the product complex of the gas-phase reaction NH3 + Si(OH)3(Si(OH)3) → SiH(OH)3 + Si(OH)3(NH2), singlet; second reactant: a molecular model of an oxygen vacancy, which is an Si-Si bond; surface modeled: silica | PW6B95-D3(BJ)//ωB97X-D3(BJ) (remark: not checked against measurements) | enthalpy at 298 K relative to the separated reactants: -130.9 kJ/mol
reactant complex of the gas-phase insertion TiCpCl3 + SiH2 → Ti(SiH2Cl)CpCl2, total electron spin 0 | ωB97M-V//ωB97X-D3(BJ) (remark: not checked against measurements) | enthalpy at 298 K relative to the separated reactants: -81.8 kJ/mol
intermediate complex in the ligand exchange HfF₄ + Al(CH₃)₂Cl → HfClF₃ + Al(CH₃)₂F in the gas phase, 2S+1 = 1, both reactant-side and product-side bonds present | ωB97M-V//ωB97X-D3(BJ) (remark: not checked against measurements) | enthalpy at 298 K relative to the separated reactants: -115.2 kJ/mol
exit-channel complex of the gas-phase PtF₆ + H → PtF₅ + HF abstraction, total electron spin 1/2 | PBE0-D3(BJ)//ωB97X-D3(BJ) (remark: not checked against measurements; strong spin-orbit coupling is left out) | enthalpy at 298 K relative to the separated reactants: -438.3 kJ/mol
reactant complex of the gas-phase ligand exchange MoO2Cl2 + SiH3N(CH3)2 → MoO2(N(CH3)2)Cl + SiH3Cl, total electron spin 0 | PW6B95-D3(BJ)//ωB97X-D3(BJ) (remark: not checked against measurements) | enthalpy at 298 K relative to the separated reactants: -59.6 kJ/mol
the reactant complex of the gas-phase ligand exchange Rh(MeCp)(chd) + AlH3 → RhH(chd) + AlH2(MeCp), singlet; chd: 1,3-cyclohexadiene | r2SCAN-D4//ωB97X-D3(BJ) (remark: not checked against measurements) | enthalpy at 298 K relative to the separated reactants: -51.4 kJ/mol
reactant complex of the gas-phase protolysis Cu(iPr-amd) + HCOOH → Cu(HCOO) + HiPr-amd, singlet; HiPr-amd: N,N'-diisopropylacetamidine, iPr-amd: N,N'-diisopropylacetamidinate | r2SCAN-D4//ωB97X-D3(BJ) (remark: not checked against measurements) | enthalpy at 298 K relative to the separated reactants: -97.8 kJ/mol
reactant complex of the gas-phase reaction Ru(chd)(CO)2 + Si(NH2)(OSiH3)3 → RuH(NHSi(OSiH3)3)(chd)(CO)2, singlet; second reactant: a molecular model of an amino group on oxide; surface modeled: silicon oxynitride; chd: 1,3-cyclohexadiene | PW6B95-D3(BJ)//ωB97X-D3(BJ) (remark: not checked against measurements) | enthalpy at 298 K relative to the separated reactants: -117.9 kJ/mol
the reactant complex of the gas-phase protolysis BCl3 + (CH3)2NNH2 → BCl2NHN(CH3)2 + HCl, singlet | PBE0-D3(BJ)//ωB97X-D3(BJ) (remark: not checked against measurements) | enthalpy at 298 K relative to the separated reactants: -116.2 kJ/mol
reactant complex of the gas-phase protolysis Rh(Me-amd)(CO)2 + HCOOH → Rh(HCOO)(CO)2 + HMe-amd, singlet; HMe-amd: N,N'-dimethylacetamidine, Me-amd: N,N'-dimethylacetamidinate | PW6B95-D3(BJ)//ωB97X-D3(BJ) (remark: not checked against measurements) | enthalpy at 298 K relative to the separated reactants: -42.3 kJ/mol
product complex of the gas-phase ligand exchange WF6 + Al(N(CH3)2)3 → W(N(CH3)2)F5 + Al(N(CH3)2)2F, total electron spin 0 | ωB97M-V//ωB97X-D3(BJ) (remark: not checked against measurements) | enthalpy at 298 K relative to the separated reactants: -154.5 kJ/mol
encounter complex in the gas-phase silyl-transfer reaction between RhCl(PF₃)₂ and SiH₂Cl₂ yielding Rh(SiHCl₂)(PF₃)₂ and HCl, total electron spin 0 | r2SCAN-D4//ωB97X-D3(BJ) (remark: not checked against measurements) | enthalpy at 298 K relative to the separated reactants: -88.8 kJ/mol
gas-phase complex formed between MoF₆ and Si(NH₂)(OSiH₃)₃ before they react to yield Mo(NHSi(OSiH₃)₃)F₅ and HF, singlet; second reactant: a molecular model of an amino group on oxide; surface modeled: silicon oxynitride | PW6B95-D3(BJ)//ωB97X-D3(BJ) (remark: not checked against measurements) | enthalpy at 298 K relative to the separated reactants: -54.2 kJ/mol
intermediate minimum on the potential energy surface for the gas-phase oxidative addition RhCl(PF₃)₂ + SiH₄ → RhH(SiH₃)Cl(PF₃)₂, 2S+1 = 1, both reactant-side and product-side bonds present | PW6B95-D3(BJ)//ωB97X-D3(BJ) (remark: not checked against measurements) | enthalpy at 298 K relative to the separated reactants: -75.0 kJ/mol
the product complex of the gas-phase ligand exchange AlH(CH3)2 + AlCl3 → AlH(CH3)Cl + Al(CH3)Cl2, singlet | PW6B95-D3(BJ)//ωB97X-D3(BJ) (remark: not checked against measurements) | enthalpy at 298 K relative to the separated reactants: -163.6 kJ/mol
intermediate of the gas-phase ligand exchange Cu(Me-amd) + AlH3 → CuH + AlH2(Me-amd), singlet, with both the old and the new bonds; Me-amd: N,N'-dimethylacetamidinate | PW6B95-D3(BJ)//ωB97X-D3(BJ) (remark: not checked against measurements) | enthalpy at 298 K relative to the separated reactants: -284.2 kJ/mol
reactant complex of the gas-phase oxidative addition CoCp(CO) + SiH2Cl2 → CoH(SiHCl2)Cp(CO), triplet state | PBE0-D3(BJ)//ωB97X-D3(BJ) (remark: not checked against measurements) | enthalpy at 298 K relative to the separated reactants: -13.5 kJ/mol
intermediate of the gas-phase ligand exchange Cu(P(CH3)3)(acac) + AlH3 → CuH(P(CH3)3) + AlH2(acac), singlet, with both the old and the new bonds; acac: acetylacetonate | PW6B95-D3(BJ)//ωB97X-D3(BJ) (remark: not checked against measurements) | enthalpy at 298 K relative to the separated reactants: -167.2 kJ/mol
the reactant complex of the gas-phase protolysis TiCl4 + HN(CH3)2 → Ti(N(CH3)2)Cl3 + HCl, singlet | PW6B95-D3(BJ)//ωB97X-D3(BJ) (remark: not checked against measurements) | enthalpy at 298 K relative to the separated reactants: -78.9 kJ/mol
product complex of the gas-phase abstraction TaH3Cp2 + OH → TaH2Cp2 + H2O, total electron spin 1/2 | r2SCAN-D4//ωB97X-D3(BJ) (remark: not checked against measurements; strong spin-orbit coupling is left out) | enthalpy at 298 K relative to the separated reactants: -242.9 kJ/mol
reactant-side complex (gas-phase protolysis, MoO₂I₂ + CH₃OH → MoO₂(CH₃O)I + HI), total electron spin 0 | PW6B95-D3(BJ)//ωB97X-D3(BJ) (remark: not checked against measurements) | enthalpy at 298 K relative to the separated reactants: -38.5 kJ/mol
pre-reaction complex of the gas-phase reaction C₆H₅NH₂ + SiF(OSiH₃)₃ → HF + Si(OSiH₃)₃(NHC₆H₅), singlet; second reactant: a molecular model of a fluoride; surface modeled: silica | PBE0-D3(BJ)//ωB97X-D3(BJ) (remark: not checked against measurements) | enthalpy at 298 K relative to the separated reactants: -31.7 kJ/mol
the product complex of the gas-phase ligand exchange Rh(CH2CHCH2)3 + SiH3N(CH3)2 → Rh(CH2CHCH2)2(N(CH3)2) + SiH3CH2CHCH2, singlet | r2SCAN-D4//ωB97X-D3(BJ) (remark: not checked against measurements) | enthalpy at 298 K relative to the separated reactants: 84.2 kJ/mol
the product complex of the gas-phase reaction SiCl3(CH2CH2CH3) + Si(O)(OSiH3)3 → SiCl3(CH2CHCH3) + Si(OH)(OSiH3)3, doublet; second reactant: a molecular model of a non-bridging oxygen, which is an Si-O radical; surface modeled: silica | PW6B95-D3(BJ)//ωB97X-D3(BJ) (remark: not checked against measurements) | enthalpy at 298 K relative to the separated reactants: -135.0 kJ/mol